First-principles data

tetragonal Sc2BiGaO (P4/mmm) by GGA-PBEsol → density of states within about 0.4 eV of the Fermi level 0.667 states/eV per atom, highest zone-centre vibration of the computed cell 465.6 cm⁻¹
tetragonal Ir4PdAuZn6 (I4/mmm) by PET-MAD-S 1.6 (machine-learned potential) → elastic Debye temperature 301.1 K
tetragonal Y2HfP3 (I4/mmm) by HISS → volume 20.7 Å³ per atom
tetragonal SnGe2SiS8 (P-4), using the SnGe2SiSe8 cell parameters by GGA-PBEsol → lowest optical phonon at the zone centre (negative if imaginary) 44.32 cm⁻¹
TiMoTe4 (P-6m2) by LDA → density of states within about 0.2 eV of the Fermi level 0.375 states/eV per atom, shear modulus (Hill average) 23.76 GPa, Young's modulus (Hill average) 60.76 GPa, elastic constant C11 96.02 GPa, elastic constant C12 38.40 GPa, elastic constant C13 24.67 GPa
tetragonal Cu2InAlS4 (I-42m) by PET-OMAD-S (machine-learned potential) → bulk modulus 80 GPa
rhombohedral In3Al2N4As (R3m) by r²SCAN (remark: without LO-TO splitting) → top optical phonon 726 cm⁻¹
tetragonal Cd4SSeTe2 (I-42m) by TASK → mean electron mass 0.15 electron masses
hexagonal RbY2InS4 (P-6m2), ε_biax = -2% in the (11-20) plane by HSE → calculated smallest direct gap 2.918 eV
tetragonal CoAgNi4Ga2 (I4/mmm) by vdW-DF-cx (remark: doubtful: it includes the strain energy of another functional's geometry) → energy of formation -0.13 eV per atom
tetragonal W5Mo4 (I4/mmm) by WC → density of states within about 0.2 eV of the Fermi level 0.520 states/eV per atom
rhombohedral KIrSe2 (R-3m) by r²SCAN → hole mass (harmonic mean over directions) 0.858 m_e